an isolated pair of neutral Sc and Ga atoms, lowest electronic state found, head-on collision, by centre-of-mass energy by scalar-relativistic PBE0 (remark: not checked against measurements) → minimum internuclear distance at a collision energy of 1 eV 1.991 Å, minimum internuclear distance at a collision energy of 3 eV 1.827 Å, minimum internuclear distance at a collision energy of 10 eV 1.549 Å, minimum internuclear distance at a collision energy of 30 eV 1.277 Å, minimum internuclear distance at a collision energy of 100 eV 0.992 Å, minimum internuclear distance at a collision energy of 300 eV 0.739 Å